First-principles data

HgP$_{2}$ (P4$_{3}$2$_{1}$2); r2SCAN with HSE06 band edges; Fermi-level limit for hole doping measured upward from the top of the valence band -0.27 eV; n-type doping limit below the CBM 0.41 eV
Cu$_{2}$Al$_{2}$Se$_{3}$S (C2); r2SCAN with HSE06 band edges; Fermi-level limit for hole doping measured upward from the top of the valence band -0.23 eV; n-type doping limit below the CBM 1.21 eV
Cu$_{3}$PSe$_{2}$S$_{2}$ (Pmn2$_{1}$); r2SCAN with HSE06 band edges; Fermi-level limit for hole doping measured upward from the top of the valence band -1.10 eV; n-type doping limit below the CBM 1.03 eV
yttrium aluminium monoclinic (P2$_{1}$/c); r2SCAN with HSE06 band edges; Fermi-level limit for hole doping measured upward from the top of the valence band 1.38 eV; n-type doping limit below the CBM 0.61 eV
3R-MoSe2 (R3m); r2SCAN+rVV10 with HSE06 band edges; Fermi-level limit for hole doping measured upward from the top of the valence band -1.38 eV; n-type doping limit below the CBM -0.78 eV
ordered Ga$_{0.25}$Al$_{0.75}$N (Cm); r2SCAN with HSE06 band edges; Fermi-level limit for hole doping measured upward from the top of the valence band 0.39 eV; n-type doping limit below the CBM -0.05 eV
boron subarsenide (R$\bar{3}$m); r2SCAN with HSE06 band edges; Fermi-level limit for hole doping measured upward from the top of the valence band -0.89 eV; n-type doping limit below the CBM 0.14 eV
BeAl$_{2}$SiN$_{4}$ (I$\bar{4}$2m); r2SCAN with HSE06 band edges; Fermi-level limit for hole doping measured upward from the top of the valence band 2.48 eV; n-type doping limit below the CBM 0.21 eV
Mg$_{2}$CdZnO$_{4}$ (I$\bar{4}$2m); r2SCAN with HSE06 band edges; Fermi-level limit for hole doping measured upward from the top of the valence band 0.22 eV; n-type doping limit below the CBM -1.44 eV
La$_{3}$BO$_{3}$N$_{2}$ (Pnma); r2SCAN with HSE06 band edges; Fermi-level limit for hole doping measured upward from the top of the valence band 1.39 eV
scheelite-type barium tungsten oxide; r2SCAN with HSE06 band edges (remark: only lower bounds); Fermi-level limit for hole doping measured upward from the top of the valence band 1.34 eV; n-type doping limit below the CBM 0.79 eV
BaGe$_{2}$P$_{2}$ (P4$_{2}$mc); r2SCAN with HSE06 band edges; Fermi-level limit for hole doping measured upward from the top of the valence band -0.09 eV; n-type doping limit below the CBM -0.06 eV
CdZnTe2 (I-42d); r2SCAN+rVV10 with HSE06 band edges; Fermi-level limit for hole doping measured upward from the top of the valence band -0.47 eV; n-type doping limit below the CBM 0.08 eV
GeIrSe (P2$_{1}$); r2SCAN with HSE06 band edges; Fermi-level limit for hole doping measured upward from the top of the valence band 0.33 eV; n-type doping limit below the CBM 0.06 eV
ordered Ga$_{0.2}$Al$_{0.8}$Sb (Imm2); r2SCAN+rVV10 with HSE06 band edges; Fermi-level limit for hole doping measured upward from the top of the valence band -0.58 eV; n-type doping limit below the CBM 0.05 eV
Y6SeO12 (R-3); r2SCAN with HSE06 band edges; Fermi-level limit for hole doping measured upward from the top of the valence band 0.85 eV; n-type doping limit below the CBM 1.49 eV